First-principles data

Within GGA-PBE, monoclinic ordered Ga$_{0.5}$Al$_{0.25}$In$_{0.25}$Sb in Pm, #6 is found to have an energy of mixing from GaAlSb2 and GaInSb2 in the P3m1 structure of 0.203 meV/atom.

trigonal ordered Ga$_{0.5}$Al$_{0.125}$In$_{0.375}$Sb in P3m1, #156 was studied in GGA-PBE, where its energy of mixing from GaAlSb2 and GaInSb2 in the P3m1 structure equals 0.196 meV/atom.